r2SCAN+rVV10 predicts that GaN(10-10) passivated by one NH2 on each outermost Ga and one H on each outermost N, after replacing 1.0 NH2 per nm² by Br (0.99 nm² cell) has a highest occupied level of the slab's upper half (relative to vacuum) of -5.70 eV and a lowest unoccupied level of the slab's upper half (relative to vacuum) of -2.92 eV.
rev-vdW-DF2 predicts that the band of the antisymmetric N-H stretch of hydrogen-bonded NH2 bonded to Al (one mode per cell) at the reacting site before the step N-H* + N-Hf(NH2)3* → (N)2Hf(NH2)2* + NH3 (earlier: HfCl4 binds at N-H and loses Cl as HCl, then NH3 replaces the grafted group's Cl with NH2, releasing HCl (three times)) on AlN(10-10), with one NH2 on each top Al and one H on each top N (0.9 nm² cell) has a mean length of the stretching bonds of 1.025 Å.
r2SCAN meta-GGA predicts that the Sc-H pair (Sc_Hf–H_i) in ferroelectric orthorhombic hafnium oxide (charge -2, C1 symmetry, local vibrational mode: the highest of 3) has a share of the mode's kinetic energy (on the defect's H) of 0.98.
harmonic transition-state theory on optB88-vdW//rev-vdW-DF2 predicts that *CO2 → *CO + *O on the Al/Ru-terminated RuAl(110) facet (remark: the same calculation in rev-vdW-DF2 missed its lab check on barriers) has a log10 of the forward rate constant in s⁻¹ (200 °C) of 12.3, a log10 of the forward rate constant in s⁻¹ (300 °C) of 12.5, a log10 of the forward rate constant in s⁻¹ (400 °C) of 12.6, a log10 of the backward rate constant in s⁻¹ (300 °C, per site at unit coverages) of -2.4 and a log10 of the reaction probability per collision from the gas (300 °C) of 0.0.
ωB97X-D3(BJ) predicts that the reactant complex of the gas-phase ligand exchange MoO2(acac)2 + SiH2I2 → MoO2(acac)I + SiH2IOC(CH3)(CHC(CH3)(O)) (singlet; acac: acetylacetonate) has a Mo-O distance (bond that the reaction breaks) of 1.99 Å, a Mo-O Mayer bond order (bond that the reaction breaks) of 0.98, a Si-I distance (bond that the reaction breaks) of 2.42 Å, a Si-I Mayer bond order (bond that the reaction breaks) of 1.13, a Mo-I distance (bond that the reaction forms) of 4.40 Å and a Mo-I Mayer bond order (bond that the reaction forms) of 0.00.
HSE06 hybrid DFT predicts that C on N's site next to a vacancy of N in Si2N2O in Cmc21 (in its lowest form at each charge) (remark: the supercell may bias an open shell's anisotropy; not checked against measurements) has a lowest principal value of the elastic dipole (positive if it expands the crystal) (charge -1, Fermi level at the valence band top) of -10.6 eV, a middle principal value of the elastic dipole (positive if it expands the crystal) (charge -1, Fermi level at the valence band top) of 4.1 eV and a highest principal value of the elastic dipole (positive if it expands the crystal) (charge -1, Fermi level at the valence band top) of 16.0 eV.
DFT (PBEsol) gives Sb grain-boundary diffusion in fcc Rh along the Σ5 (310)[001] symmetric tilt boundary (remark: the same calculation in r2SCAN missed its lab check; may depend on the cell's width) a migration barrier of the Sb interstitial or interstitialcy (along [001]) of 0.55 eV.
r2SCAN+rVV10 gives a single Pb adatom on clean InP(110) a distance to the nearest P atom (at the easiest hop's saddle) of 2.78 Å, a height above the clean surface's outermost atom (at the easiest hop's saddle) of 1.60 Å, a Bader charge (at the easiest hop's saddle) of 0.44 e and a magnitude of its Hirshfeld spin moment (at the easiest hop's saddle) of 0.02 μB.